{"formula": "CuAlP₂Se₆ monolayer, CuInP₂S₆ structure type", "case": "uniform polarization reversal at fixed lattice, starting with the dipole pointing up, s is the path length over all atoms", "xc": "r²SCAN+rVV10", "remark": "not checked against measurements", "energy relative to the start at s = 0.25 Å [meV per 10-atom cell]": 9.5, "energy relative to the start at s = 0.5 Å [meV per 10-atom cell]": 27.8, "energy relative to the start at s = 0.76 Å [meV per 10-atom cell]": 45.7, "energy relative to the start at s = 1.01 Å [meV per 10-atom cell]": 55.4, "energy relative to the start at s = 1.27 Å [meV per 10-atom cell]": 55.9}